1. WNi in P21/m: r2SCAN electric field gradient Vzz at W -8.68 ×10²¹ V/m², asymmetry parameter of the electric field gradient at W 0.62, electric field gradient Vzz at Ni 1.77 ×10²¹ V/m², asymmetry parameter of the electric field gradient at Ni 0.40, magnitude of the Ni quadrupole coupling constant 6.93 MHz, Ni NQR frequency ν_NQR (highest line) 3.55 MHz
2. Nb3CrMn2 in P4/mmm: r2SCAN compression modulus 213 GPa
3. Ba5Ge2Te2 in Cmce: r2SCAN + spin-orbit coupling magnitude of the valence-band spin splitting 0.00 meV, valence-band spin-splitting constant 0.00 eV Å, conduction band spin-splitting energy 0.00 meV, spin-splitting coefficient α for conduction electrons 0.00 eV Å
4. Na4InNp3S8 in R-3m: r2SCAN In magnetic moment 0.04 μB, Np magnetic moment 3.61 μB
5. YCo4Si2 in P4_2/mnm: r2SCAN density ρ 6.77 g/cm^3
6. DyMnO3 in Pnma: r2SCAN+U electric field gradient Vzz at Mn -0.98 ×10²¹ V/m², asymmetry parameter of the electric field gradient at Mn 0.50, magnitude of the Mn quadrupole coupling constant 7.83 MHz, Mn NQR frequency ν_NQR (highest line) 2.25 MHz
7. Tl6SBr4 in P4/mnc: r2SCAN+rVV10 shifted to the HSE06 gap no(589 nm) 2.74, refractive index for 589 nm light polarised parallel to the c-axis 3.05
8. ZrSeS2 in P21/m: r2SCAN+rVV10 average Bader charge of Zr 2.04 e, average Bader charge of Se -1.03 e, average Bader charge of S -0.51 e